DFT results

## a-SiO2 with an OH site density of 4.1 sites/nm², reaction AlHMe2 → AlC2H6* + H* (AlHMe2 = hydridodimethylaluminium), simulation cell cross-section 1.45 nm²
r2SCAN+rVV10 results
remark: one patch of a glass that a learned potential made; the slab has a lower form
QTAIM charge of the reacting O atom at the transition state: -1.71 e
QTAIM charge of the reacting Si atom at the transition state: 3.33 e
QTAIM charge of the reacting Al atom at the transition state: 2.35 e
QTAIM charge of the reacting H atom at the transition state: -0.76 e

## clean c-TaN(100), distorted, reaction EtOH → OEt* + H* (by O-H scission, on the surface's metal atoms; EtOH = ethanol), simulation cell cross-section 1.54 nm²
r2SCAN+rVV10 results
remark: a structure isn't fully relaxed; the ideal slab's distortion is peculiar to this cell
QTAIM charge of the reacting O atom at the transition state: -1.12 e
QTAIM charge of the reacting H atom at the transition state: 0.09 e

## a-MoO3 with 4.1 OH/nm² (Mo native oxide model), reaction O-[C4H12NSi]* + MoO2Cl2 → O-MoO2Cl* + [C4H12NSi]Cl at a full inhibitor layer of bis(dimethylamino)dimethylsilane (bound by SiMe2(NMe2)2 + H* → SiC4H12N* + C2H7N; 2.0 per nm²), less one molecule per cell,, simulation cell cross-section 1.46 nm²
r2SCAN+rVV10 results
remark: one patch of a glass that a learned potential made
QTAIM charge of the reacting O atom at the transition state: -1.22 e
QTAIM charge of the reacting Si atom at the transition state: 2.97 e
QTAIM charge of the reacting Mo atom at the transition state: 2.55 e
QTAIM charge of the reacting Cl atom at the transition state: -0.69 e

## amorphous TiO2 with 4.1 OH per nm², carrying the product of O-H* + Mo(MeCp)(CO)2(NO) → O-Mo(CO)2(NO)* + MeCpH, reaction Mo(CO)2(NO)* + H2 → MoH(CO)2(NO)* + H* (with that H on an atom that held the fragment), simulation cell cross-section 1.46 nm²
r2SCAN+rVV10 results
remark: one patch of a glass that a learned potential made
QTAIM charge of the reacting O atom at the transition state: -1.12 e
QTAIM charge of the reacting Mo atom at the transition state: 1.67 e

## a-Al2O3 with an OH site density of 7.2 sites/nm², reaction C10H23Si* + H2 → C10H24Si + H* at a full inhibitor layer of (dimethylamino)dimethyl(octyl)silane (bound by SiMe2(nOct)(NMe2) + H* → SiC10H23* + C2H7N; 2.7 per nm²), simulation cell cross-section 1.11 nm²
r2SCAN+rVV10 results
remark: crowded by its periodic images; one patch of a glass that a learned potential made; the slab has a lower form
QTAIM charge of the reacting O atom at the transition state: -1.53 e
QTAIM charge of the reacting Si atom at the transition state: 2.98 e

## bare Cu(111), reaction [CHO2]* + Ru(tmm)(CO)3 → [CHO2]Ru(tmm)(CO)2* + CO (Ru(tmm)(CO)3 = tricarbonyl(trimethylenemethane)ruthenium) at a full inhibitor layer of HCOOH (bound by HCOOH → CHO2* + ½ H2; 6.7 per nm²), less one molecule per cell,, 1.48 nm² cell
r2SCAN+rVV10 results
QTAIM charge of the reacting O atom at the transition state: -1.22 e
QTAIM charge of the reacting Ru atom at the transition state: 0.88 e
QTAIM charge of the reacting C atom at the transition state: 0.95 e

## model of the native oxide film on cobalt, wurtzite CoO(0001) with bridging OH at a surface density of 5.7 nm⁻², reaction [C4H10O3P]* + Ru(tmm)(CO)3 → [C4H10O3P]Ru(tmm)(CO)2* + CO (Ru(tmm)(CO)3 = tricarbonyl(trimethylenemethane)ruthenium) at a full inhibitor layer of butylphosphonic acid (bound by BuPO3H2 → PC4H10O3* + H*; 2.8 per nm²), simulation cell cross-section 1.40 nm²
r2SCAN+rVV10 results
remark: an unconfirmed saddle
QTAIM charge of the reacting O atom at the transition state: -1.52 e
QTAIM charge of the reacting Ru atom at the transition state: 0.87 e
QTAIM charge of the reacting C atom at the transition state: 1.17 e

## ZnO(0001) (wurtzite, hydroxylated, bridging OH 5.6/nm²), reaction O-[C3H9Si]* + HfCl4 → O-HfCl3* + [C3H9Si]Cl at a full inhibitor layer of (dimethylamino)trimethylsilane (bound by SiMe3(NMe2) + H* → SiC3H9* + C2H7N; 2.8 per nm²), simulation cell cross-section 1.44 nm²
r2SCAN+rVV10 results
remark: the polar slab has an unscreened field
QTAIM charge of the reacting O atom at the transition state: -1.34 e
QTAIM charge of the reacting Si atom at the transition state: 3.00 e
QTAIM charge of the reacting Hf atom at the transition state: 2.58 e
QTAIM charge of the reacting Cl atom at the transition state: -0.67 e

## a-HfO2 with an OH site density of 6.7 sites/nm², reaction [C5H7O2]* + MoCl5 → Cl* + [C5H7O2]MoCl4* at a full inhibitor layer of acetylacetone (enol) (bound by Hacac + OH* → C5H7O2* + H2O; 3.3 per nm²), simulation cell cross-section 1.19 nm²
r2SCAN+rVV10 results
remark: one patch of a glass that a learned potential made
QTAIM charge of the reacting O atom at the transition state: -1.22 e
QTAIM charge of the reacting Mo atom at the transition state: 2.05 e
QTAIM charge of the reacting Cl atom at the transition state: -0.70 e

## amorphous WO3 with 4.1 OH per nm² (a model of tungsten's native oxide), carrying the product of O-H* + Ru(EtCp)(dmpd) → O-Ru(EtCp)* + Hdmpd, reaction Ru(EtCp)* + H2 → RuH(EtCp)* + H* (with that H on an atom that held the fragment), 1.46 nm² cell
r2SCAN+rVV10 results
remark: one patch of a glass that a learned potential made; the precursor's own reaction is doubtful; the reference surface relaxed to a lower form
QTAIM charge of the reacting O atom at the transition state: -1.12 e
QTAIM charge of the reacting Ru atom at the transition state: 0.82 e

## amorphous Ta2O5 with 4.7 OH per nm², carrying the product of O-H* + Mo(PhEt)2 → O-Mo(PhEt)(PhEt·H)*, reaction Mo(PhEt)(PhEt·H)* + H2 → MoH(PhEt)(PhEt·H)* + H* (with that H on an atom that held the fragment), 1.27 nm² cell
r2SCAN+rVV10 results
remark: one patch of a glass that a learned potential made; the precursor's own reaction is doubtful; the reference surface isn't in its lowest form; the slab has a lower form; the surface rearranged as it relaxed
QTAIM charge of the reacting O atom at the transition state: -1.27 e
QTAIM charge of the reacting Mo atom at the transition state: 1.40 e